{"formula": "ScRu2Ga2", "sg": "P4/mbm", "case": "Sn substituting for Ga, 1 in 12", "xc": "optB88-vdW", "electronic DOS in a window of about ±0.4 eV centered on the Fermi energy [states/eV per atom]": 0.444}
{"formula": "AgCuAu2Sn2", "sg": "Cmme", "case": "(010) surface, 13.3 Å film", "xc": "HSEsol", "workfunction [eV]": 4.62}
{"formula": "V2Ta2C3", "sg": "P-1", "case": "point defect Nb_Ta, 1 in 10", "xc": "optB88-vdW", "electronic DOS in a window of about ±0.4 eV centered on the Fermi energy [states/eV per atom]": 0.499}
{"formula": "Hf3Te2", "sg": "I4/mmm", "case": "point defect Sc_Hf (10-fold site), 1 in 15", "xc": "r2SCAN meta-GGA", "electronic DOS in a window of about ±0.4 eV centered on the Fermi energy [states/eV per atom]": 0.548}
{"formula": "CuNiZr4", "sg": "I422", "case": "(100) face, 6.5 Å film", "xc": "HSE06 hybrid DFT", "remark": "doubtful: it includes the strain energy of another functional's geometry", "surface energy [J/m²]": 1.83}
{"formula": "Cu2GeS3", "sg": "Imm2", "case": "Sb substituting for S (next to 3 Cu and 1 Ge), 1 in 15", "xc": "DFT-LDA", "remark": "doubtful: it includes the strain energy of another functional's geometry", "substitution energy E_sub [eV]": 2.05}
{"formula": "GaGe2Bi", "sg": "I-42d", "xc": "HISS", "electronic DOS in a window of about ±0.4 eV centered on the Fermi energy [states/eV per atom]": 0.045}
{"formula": "PdBaO3", "sg": "C2/m", "xc": "r2SCAN meta-GGA", "remark": "doubtful", "hole eff. mass (directional harmonic avg.) [m_e]": 2.414}
{"formula": "Sn2HfSiO6", "sg": "R3", "case": "sheet, 4 layers", "xc": "DFT-LDA", "remark": "doubtful", "electron affinity (EA) [eV]": 2.67}
{"formula": "HgRhF6", "sg": "R-3", "xc": "HSE06 hybrid DFT", "remark": "doubtful", "calculated largest energy gap near the Fermi level [eV]": 2.050}
{"formula": "UNi2P2", "sg": "I4/mmm", "case": "neutral Ni-on-P antisite, 25-atom cell", "xc": "r2SCAN meta-GGA", "electronic DOS in a window of about ±0.4 eV centered on the Fermi energy [states/eV per atom]": 0.825, "spin polarization around the Fermi energy [%]": 40.67, "total spin magnetic moment of the cell [μB]": 10.66, "largest on-site spin moment [μB]": 2.038}
{"formula": "Bi2RuSc3Y3", "sg": "P31m", "case": "point defect Cd_Bi, 1 in 6", "xc": "r2SCAN meta-GGA", "remark": "doubtful: the average over energy may be far from the value at the Fermi level itself, and can even change the other way", "electronic DOS in a window of about ±0.4 eV centered on the Fermi energy [states/eV per atom]": 0.865}